Simulation summary

[r2SCAN+rVV10] α-cristobalite SiO2(101) surface with 4.9 single silanol groups per nm², band of the bend of OH bonded to Si (mixed with the Si-O stretch of OH bonded to Si; motion of the slab's own bonds; one mode per cell) at the reacting site after the step O-HfCl3* + H → O-HfCl2* + HCl (earlier: HfCl4 binds at O-H and loses Cl as HCl), computational cell 1.6 nm² in area (remark: the product may have lower forms): share of the named motion in the band = 43 %